Simulation summary

Within r2SCAN+U, rhombohedral Cd1 Co1 F6 [R3̄, rhombohedral] is found to have a mean spins with what they induce (Co) of 1 μB. Within r2SCAN+U+rVV10, tetragonal Cs2 Ni1 O2 [I4/mmm, tetragonal] is found to have a mean spins with what they induce (Ni) of 2 μB.